DFT results

- Ti3MoSi3Ge (Pm): r2SCAN ΔE$_f$ -0.39 eV/atom